At the optB88-vdW level, Ir3Fe (#221) (remark: not the ground state) shows a magnetization M of 0.78 μB per atom. At the MACE-MPA-0 (machine-learned potential) level, CoAu2AgSn4 (P2/m) shows a ΔH_f of -0.09 eV per atom. At the DFT-PBEsol level, NiCu7 (#225) (-1.6% biaxial strain in the (001) plane) shows a cell volume per atom of 11.1 Å³ per atom. At the SevenNet-l3i5 (machine-learned potential) level, antiperovskite AlTi3N shows a ΔH_f of -1.00 eV per atom. According to DFT-PBEsol, lithium niobate (#161) (at 12 GPa) has a mass per unit volume of 5.086 g/cm3, a mean nearest-neighbour (NN) spacing of 1.885 Å and a min. NN distance for Nb of 1.873 Å. As measured, LiNbO3 (trigonal, R3c) at ambient pressure has a density of 4.64 g/cm³ (X-ray density). At the DFT-r2SCAN level, an isolated sheet of Au2HgSiS4 shows an EA of 4.50 eV. According to r2SCAN+D4, NaSb (#194) (started as wurtzite) (remark: doubtful) has an average electron speed at the Fermi level of 3.468 10⁵ m/s. According to DFT-PBEsol, SnSi2O6 (C2) (+1.6% biaxial strain in the (001) plane, other dimensions held) has an average electron effective mass of 0.58 m_e. According to DFT-PBEsol, SiSn (#51) (-1.6% biaxial strain in the (001) plane) has a longest Si–neighbour distance in the first coordination sphere of 2.574 Å and an ε_⊥ (normal to the (001) plane) of 1.389 %. At the DFT-PBEsol level, TiSnO4 (#164) shows a mass per unit volume of 2.415 g/cm3, a unit cell dimension a of 6.072 Å, a cell length c of 19.86 Å and a Sn-site bond length averaged over the 4 nearest neighbours of 1.913 Å. At the DFT-r2SCAN level, TaZrPb2O6 (#123) shows a unit cell dimension a of 5.821 Å, a cell length c of 4.108 Å, a mass per unit volume of 9.336 g/cm3, a mean nearest-neighbour (NN) spacing of 2.197 Å, a distance from oxygen to the closest atom in its first coordination shell of 1.998 Å and a longest O–neighbour distance in the first coordination sphere of 2.118 Å. At the PET-OMat-S (machine-learned potential) level, Ni9Pt2Pd (#123) shows a cell volume per atom of 12.1 Å³ per atom. At the DFT-PBE level, SnSiC2 (#186) (+3% shear strain between [1-100] and [0001]) shows a hole effective mass (harmonic mean over directions) of 0.473 m_e, a strain energy of 3.477 meV per atom and a τ_shear of 2.759 GPa. At the PET-MAD-S 1.6 (machine-learned potential) level, Hg3CdSTe3 (#25) shows a lowest zone-center optical phonon frequency (negative if imaginary) of 21.08 1/cm. At the RPBE level, TiTa2NbCo8 (R3m) (+1.6% uniaxial strain along [0001]) shows a magnetization M of 0.16 μB per atom. At the DFT-PBEsol level, scandium tantalate (#115) (remark: doubtful) shows an average electron effective mass of 0.64 m_e.